Simulation summary

compound  symmetry  case  functional  remark  energy relative to the Pmc21 structure [meV/atom]
CdZnSe2  P3m1  -  Stillinger-Weber (force field)  -  9.96
InAlN2  Pna21  -  optB86b-vdW  doubtful: it includes the strain energy of another functional's geometry  -24.26
TiVO4  I-4m2  started as Pmn21  SevenNet-0 (machine-learned potential)  -  -4.69
MgZnO2  R-3m  -  MACE-MPA-0 (machine-learned potential)  -  42.30
zinc-blende SiGe  -  -  SCAN  -  11.11
GaAlAs2  P3m1  -  PBEsol+D3(BJ)  -  -2.09